CH3O adsorbed on Rh(111)
functional: rev-vdW-DF2
shortest interfacial O–Rh bond, adsorbate O to surface Rh: 2.13 Å
intramolecular C–H bond length of the adsorbed species: 1.10 Å
intramolecular C–O bond length of the adsorbed species: 1.44 Å